Computed values

We ran DFT-PBEsol on MgZn2CdSe4 on Ga3InAs4 at +0.826% strain, cation first and found that its unsigned barrier strain is 0.118 %.
When Al4PSb3 on GaSb at +0% strain, cation first is calculated with DFT-PBEsol, the unsigned barrier strain is 2.10 %.
We ran DFT-PBEsol on the anion-first AlP-on-Si$_{3}$Ge heterojunction at a strain of +1% and found that its unsigned barrier strain is 1.45 %.
We ran DFT-PBEsol on AlIn$_{3}$P$_{4}$ on −0.5%-strained AlGa$_{3}$As$_{2}$Sb$_{2}$ (anion first, with Zn–Se pairs) and found that its unsigned barrier strain is 1.53 %.
We ran DFT-PBEsol on the MgCdSe$_{2}$/InAs heterostructure with a cation-first interface and +0.8% strain in InAs and found that its unsigned barrier strain is 2.10 %.
When InP on InAs at −1% strain, anion first is calculated with DFT-PBEsol, the unsigned barrier strain is 2.52 %.
We ran DFT-PBEsol on the anion-first CdS-on-GaAs heterojunction at a strain of +2.5% and found that its unsigned barrier strain is 0.386 %.
When the GaInAs$_{2}$/Ga$_{3}$InAs$_{4}$ heterostructure with a cation-first interface and +0% strain in Ga$_{3}$InAs$_{4}$ is calculated with DFT-PBEsol, the unsigned barrier strain is 1.82 %.